Simulation summary

## V7Co6 (space group R-3m)
r2SCAN meta-GGA results
maximum atomic magnetic moment μ$_{max}$: 0.93 Bohr magnetons
μ$_{0M}$: 0.00 T
abs((N_↑ − N_↓)/(N_↑ + N_↓)) at E$_{F}$: 0.00 %
energy of the lowest non-ferromagnetic order relative to the ferromagnetic state: -9 meV per magnetic atom

## BeGeSb$_{2}$ (space group I$\bar{4}$2d, tetragonal)
r2SCAN+rVV10 results
average volume per atom: 25.1 Å^3/atom

## Zn$_{3}$TeS$_{2}$ (space group Fdd2, orthorhombic)
HSE06 hybrid DFT results
computed direct band gap: 2.59 eV

## caesium tetratitanate (space group C2/m, monoclinic)
r2SCAN meta-GGA results
B$_{0}$: 65 GPa